{"formula": "vertical PdS2/HfSSe heterostructure of monolayers", "xc": "r2SCAN+rVV10 with HSE06 band edges", "barrier height for electrons going from HfSSe to PdS2 [eV]": 0.772}